Simulation summary

r2SCAN run on tetragonal silicon(IV) sulfide in I-42d, (001) plane strained biaxially by -1.6% finished: lowest zone-center optical phonon frequency (negative if imaginary) = 127.8 cm-1, mean phonon thermal conductivity κph at a temperature of 300 K = 15.06 W/(m·K), 300 K lattice thermal conductivity (LTC) transverse to the c axis = 13.23 W/(m·K), lattice thermal conductivity parallel to c (300 K) = 18.74 W/(m·K), isotropic average of the lattice thermal conductivity tensor at 300 K in the absence of isotopic disorder = 15.35 W/(m·K)